DFT results

gaseous BMe2(NH3), name: amminedimethylboron
functional: binary-encounter-Bethe (BEB) theory on Hartree-Fock orbitals with an ωB97M-V threshold
remark: not checked against measurements
total electron-impact ionization cross section at the peak: 12.3 Å²
electron energy at which the ionization cross section peaks: 67 eV

Si(100)-(2×1), with one H on each dimer atom versus amorphous SiO2 with 4.1 OH per nm², initial uptake of tricarbonyl(trimethylenemethane)ruthenium after the inhibitor butylphosphonic acid (100 Pa; a layer with a one-molecule gap in each cell wherever it stays), precursor at 10 Pa
functional: transition-state theory on r2SCAN+rVV10 (no better than guessing on published processes)
remark: this method missed its lab check on sticking probabilities; first steps on ideal surfaces, not a film's selectivity; one patch of a glass that a learned potential made; the reference surface relaxed to a lower form; the slab has a lower form; this approach missed its lab check on selectivity; uptake on H-terminated Si is rough; uptake on SiO2 may be too high
log10 relative uptake rate (H-terminated Si vs. SiO2, 150 °C): 0.8
log10 relative uptake rate (H-terminated Si vs. SiO2, 250 °C): 1.1
log10 relative uptake rate (H-terminated Si vs. SiO2, 350 °C): 0.9

nickel monosilicide [No. 59], averaged over crystal orientations, single-crystalline, specularity p = 0, a axis shorter than b
functional: PBEsol + a Boltzmann size-effect model
remark: not checked against measurements; its bulk resistivity comes from a calculation that missed its lab check
ρ(295 K) of a square wire, w = h = 5 nm: 36.2 μΩ cm
ρ(295 K) of a square wire, w = h = 10 nm: 22.9 μΩ cm
ρ(295 K) of a square wire, w = h = 20 nm: 16.1 μΩ cm
ρ(295 K) of a square wire, w = h = 50 nm: 12.0 μΩ cm

first transition state in the aqueous oxidation of the Si-Si bond of Si(AsH2)(SiH3)(OH)-SiH3 (a cluster model of silicon with arsenic) by H2O2, 3 further explicit waters, etchant at 1 mol/L, multistep oxidation; at this point: Si-O forms and H transfer
functional: ωB97M-V/SMD//B3LYP-D4
WBI(Si–Si_leaving): 0.93
q_IAO(central Si): 0.73 e
intrinsic atomic orbital (IAO) charge of the departing silicon: 0.34 e
Si-O WBO (bond being formed): 0.33

4H-carborundum, Na_C, 4H structure, Na relaxed to an interstitial-like position next to the vacant hexagonal carbon site, defect charge +3, 1×10²⁰ defects per cm³, excluding scattering by free carriers
functional: HSE06 (partly with r2SCAN force constants) + T-matrix and Boltzmann transport
remark: the same calculation in r2SCAN missed its lab check on dopants that give free carriers; the defect's scattering is probably a little low; from a small supercell, whose images affect the defect strongly
mode-averaged phonon-defect scattering rate at ν = 2 THz: 4.5 ns⁻¹
mode-averaged phonon-defect scattering rate at ν = 3 THz: 420 ns⁻¹
mode-averaged phonon-defect scattering rate at ν = 4 THz: 190 ns⁻¹
mode-averaged phonon-defect scattering rate at ν = 6 THz: 53 ns⁻¹
mode-averaged phonon-defect scattering rate at ν = 8 THz: 170 ns⁻¹
mode-averaged phonon-defect scattering rate at ν = 12 THz: 170 ns⁻¹

gas-phase reaction TeEt2 + H2O → TeEt(OH) + C2H6
functional: transition-state theory on ωB97M-V//PBE0-D3(BJ)
remark: not checked against measurements; the barrier from the reactants' complex may be much higher
base-10 logarithm of the per-molecule reaction rate in s⁻¹ at 200 °C and p(co-reactant) = 100 Pa: -26.6
base-10 logarithm of the per-molecule reaction rate in s⁻¹ at 300 °C and p(co-reactant) = 100 Pa: -21.5
base-10 logarithm of the per-molecule reaction rate in s⁻¹ at 400 °C and p(co-reactant) = 100 Pa: -17.8

Ru(CH3)F4* + H* → RuF4* + CH4* on Al-terminated RuAl(100)
functional: optB88-vdW//rev-vdW-DF2
remark: the same calculation in rev-vdW-DF2 missed its lab check; the saddle is only one stage's, and another may be higher; a much lower path may exist; DFT didn't follow the whole path
transition-state energy relative to the separately adsorbed reactants: 1.52 eV

BN [F-43m], interstitial H, in its lowest form at each charge
functional: HSE06
remark: not checked against measurements
charge-state transition level (-/0) referenced to the VBM: 3.96 eV
∂(ε(0/-1) − E_VBM)/∂P: -3 meV/GPa
pressure coefficient of the energy separation from the (0/-1) level up to the CBM: 7 meV/GPa

cyclo[CCCHCHCH] adsorbed on Co/Si-terminated CoSi(100) precovered with 16.2 Si per nm², 1.17 nm² cell
functional: r2SCAN+rVV10//rev-vdW-DF2
remark: the same calculation in rev-vdW-DF2 missed its lab check on clean surfaces; the surface itself rearranges; the layer rearranges into a lower form than its reference; the layer is metastable; the slab's lower magnetic state isn't used
energy of formation from CH4(g) and H2(g): 5.59 eV
adsorption energy difference from the bare surface (positive if weaker): -1.20 eV

am-InGaZnO4, O atom (bonded to 1 In and 3 Zn; 2.83 Å from the defect) at an O vacancy holding one H (charge +1; as H on metal; the missing O was bonded to 3 In; nearest metals In at 2.0 Å, In at 2.1 Å, In at 2.3 Å, Zn at 3.1 Å and In at 3.1 Å)
functional: HSE06 on r2SCAN geometries
remark: such values missed their lab check; a learned potential made the glass
¹⁷O QCC (C_Q): -1.26 MHz

indium gallium oxide (amorphous, 1 In per 1 Ga), O atom (bonded to 1 In and 2 Ga at 1.82 to 2.10 Å), quenched sample no. 4, free of defects
functional: HSE06 on r2SCAN geometries
remark: such values missed their lab check; a learned potential made the glass
¹⁷O QCC (C_Q): 5.95 MHz

clean tungsten (110) surface, acetic acid adsorbed, surface cell area 1.13 nm²
functional: rev-vdW-DF2//r2SCAN+rVV10
remark: this method missed its lab check on desorption; the adsorbed molecule has a nearly broken bond
adsorption energy of the intact molecule, negative when bound: -1.82 eV

amorphous Ga2O3, O atom (bonded to 3 Ga; 3.38 Å from the defect) at an O vacancy (charge 0; the missing O was bonded to 4 Ga; nearest metals Ga at 1.5 Å, Ga at 1.8 Å, Ga at 2.3 Å, Ga at 2.3 Å and Ga at 3.4 Å)
functional: r²SCAN
remark: not checked against measurements; a learned potential made the glass; with the core hole its sign may differ
initial-state oxygen 1s core-electron binding energy minus its mean value in the film without defects: -0.16 eV
initial-state O 1s core-level binding energy shift relative to the same atom in the defect-free structure: 0.13 eV

elementary step TaCl5* + * → TaCl4* + Cl* on TaSi2(10-12) with Si termination
functional: optB88-vdW//rev-vdW-DF2
remark: the same calculation in rev-vdW-DF2 missed its lab check
activation energy from the adsorbed reactant: 0.27 eV
apparent activation energy relative to the gas-phase reactant: -1.39 eV

monocation [La(C6H4O2)(H2O)7]⁺ in water solution, capped square antiprismatic, singlet, ligand bound by 2 phenolic O; ligand, in any protonation state: catecholate
functional: B3LYP-D4/C-PCM with no outer waters
O–H bond length of the H with the most positive partial charge: 0.970 angstrom
zero-point energy (ZPE): 659.1 kJ mol⁻¹
coordination number of the La center: 9

β-Si3N4 [P63/m], Si on N's site next to a vacancy of N, on the N site with 3 Si neighbours at a mean 1.73 Å and the N site with 3 Si neighbours at a mean 1.74 Å, net spin 0 μB at charge 0 and 1 μB at charge -1, in a metastable form at charge -1
functional: DD-r2SCAN
remark: one charge is never the lowest (negative U); such values missed their lab check
photoluminescence linewidth at 0 K for recombination of a conduction-band electron with the defect in charge state 0: 0.52 eV
full width at half maximum of the emission band at 0 K for hole capture at charge -1: 0.53 eV

4 atomic planes of hcp Re(0001) sandwiched between two fcc Ir(111) electrodes, aligned leads, parallel close-packed directions, layers given bottom to top and strained no more than 1%
functional: PBEsol + Landauer transport
remark: the same calculation in r2SCAN missed its lab check on sharp joins of pure metals; an idealized interface
ASR (area-specific resistance): 0.967 fΩ m²
average probability of electron reflection: 64.5 %
areal Landauer conductance: 0.6676 ×10¹⁵ S/m²

Si0.5Ge0.5(100)-(2×1) surface, each dimer atom capped by one H, etch step (*Ge)2GeF2 + HF(g) + H2O(g) → (*Ge)GeF3 + *GeH + H2O(g) (HF breaking the Ge-Ge back bond, with H2O as the proton's relay; once the site has reacted with 1 HF), 1.22 nm² supercell
functional: transition-state theory on HSE06-D3(BJ)//r2SCAN+rVV10
remark: r2SCAN+rVV10 missed its lab check on barriers; one random arrangement of the alloy
log10 of the unimolecular rate constant in s⁻¹ at 25 °C, adsorbed state to transition state: -17.4
log10 of the unimolecular rate constant in s⁻¹ at 250 °C, adsorbed state to transition state: -4.8
log10 of the unimolecular rate constant in s⁻¹ at 600 °C, adsorbed state to transition state: 2.0

the gas-phase ion-pair formation e⁻ + Co(EtCp)H → Co(EtCp)⁺ + H⁻ + e⁻
functional: PBE0-D3(BJ)//ωB97X-D3(BJ)
remark: not checked against measurements
reaction threshold energy from thermochemistry at 0 K: 8.82 eV

Mg-doped wurtzite Al0.75Sc0.25N with 6.25% cation substitution and compensating N vacancies on 2.08% of N sites, zero external stress, random alloy modelled by one Al33Sc12Mg3N47 SQS, no domain walls
functional: r2SCAN+rVV10
remark: this method missed its lab check
33 component of the piezoelectric strain tensor d: 18.3 pm/V
31 component of the piezoelectric strain tensor d: -6.6 pm/V
15 component of the piezoelectric strain tensor d: -2.7 pm/V
d33,f with in-plane substrate clamping, along c: 11.06 pm/V

gaseous CF3CH2CF3, name: 1,1,1,3,3,3-hexafluoropropane
functional: CCSD(T)//ωB97X-D3(BJ)
vertical ionization energy: 14.19 eV
AIE: 12.83 eV

diamond cubic elemental silicon [No. 227], Au_Si–Al_Si center, +1 charge state, S = 1/2, symmetry close to Cs
functional: PBEsol on HSE06 geometries
combined contribution of all aluminum atoms to the net spin magnetisation: 0.02 electrons
combined contribution of all gold atoms to the net spin magnetisation: 0.11 electrons
combined contribution of all silicon atoms to the net spin magnetisation: 0.87 electrons

single gas-phase pair of neutral C and Sr atoms, lowest-energy state found, with respect to the isolated atoms
functional: scalar-relativistic Hartree-Fock
remark: not checked against measurements
interaction energy ΔE_int at 1.5 Å: 6.291 eV
interaction energy ΔE_int at 1.6 Å: 4.648 eV
interaction energy ΔE_int at 1.8 Å: 1.483 eV
interaction energy ΔE_int at 2 Å: -0.673 eV

wurtzite Ga0.75Sc0.25N doped with 8.33% Al on the cation sites, σ = 0, single SQS configuration, Ga32Sc12Al4N48
functional: LDA
remark: not checked against measurements
static dielectric constant in the c-plane, strain-clamped: 10.51
clamped static relative permittivity along the c axis: 12.79

Ge-H cleavage in Ge(GeH3)2(OH)-H by F⁻ (Ge cluster model, aqueous), 3 additional explicit water molecules, 1 M etchant, direct pathway without adduct formation
functional: r2SCAN-D4/SMD//B3LYP-D4
remark: this method missed its lab check; no saddle was found, so a constrained structure stands in for it
free energy ΔG at 25 °C of the first activated complex, in which Ge-F forms as Ge-H breaks, taking the separated reactants as zero: 135.5 kJ mol⁻¹

perovskite modification of SrTiO3, coherent (001) epilayer on SrRuO3 substrate, SG Cc
functional: PBEsol
remark: not checked against measurements; its symmetry isn't settled
lowest zone-centre optical mode frequency (20-atom cell, LO–TO splitting neglected): 20 cm⁻¹
highest optic-mode wavenumber at the Brillouin-zone centre (cell of 20 atoms, LO–TO splitting omitted): 821 cm⁻¹

diamond-cubic germanium [No. 227], Cd_Ge, net charge -2 e
functional: r²SCAN
onsite force constant Φ_ii of the cadmium atom along any direction: 8.9 eV/Å²

Sc-doped zinc-blende GaN (29.2% of cations replaced), σ = 0, single SQS configuration, Ga34Sc14N48
functional: r²SCAN
a-axis lattice constant: 4.608 angstrom

dissociative electron attachment to gas-phase SiHFClI yielding SiHFI⁻ + Cl
functional: PBE0-D3(BJ)//ωB97X-D3(BJ)
remark: not checked against measurements
reaction threshold energy from thermochemistry at 0 K: 2.37 eV

Si–H bond cleavage in the silicon cluster model SiH(SiH3)2-H by NH2O⁻ in aqueous solution, 3 added explicit waters, c(etchant) = 1 mol/L, along the associative path
functional: ωB97M-V/SMD//B3LYP-D4
remark: this method missed its lab check
electronic energy of the pre-reaction complex with respect to the separated reactants: -36.9 kJ mol⁻¹
electronic energy of the Si–O bond-forming first transition state with respect to the separated reactants: -37.3 kJ mol⁻¹
ΔE_el(separated reactants → intermediate adduct): -50.8 kJ mol⁻¹
relative electronic energy of TS2 (Si–H scission with H transfer, separated reactants = 0): 19.2 kJ mol⁻¹
relative electronic energy of the product complex (separated reactants set to zero): -85.7 kJ mol⁻¹

hydroxylated monoclinic HfO2(-111), with 2.3 terminal OH and 2.3 bridging OH per nm², surface Hf atom (bonded to 6 O, and to N of the adsorbate; 1.5 Å below the adsorbate-free surface's top heavy atom) beside the adsorbed product of the step O-H* + O-Hf(C5H5)(NMe2)2* → (O)2Hf(C5H5)(NMe2)* + HNMe2 (earlier: HfCp(NMe2)3 binds at O-H and loses NMe2 as HNMe2), coverage 0.76 per nm²
functional: r2SCAN on r2SCAN+rVV10 geometries
remark: the product may have lower forms
ground-state Bader charge of Hf: 2.64 e
Bader charge on Hf in the core-hole state, including the charge of the hole: 2.75 e

F at the Σ3 (111)[1-10] symmetric tilt grain boundary in bcc Mo, interstitial, 2.91 solute atoms per nm²
functional: r²SCAN
nearest-neighbour F–Mo spacing (minimum): 2.22 angstrom
net atomic charge of the F solute from Bader analysis: -0.82 e
expansion normal to the boundary relative to the clean boundary: 0.21 angstrom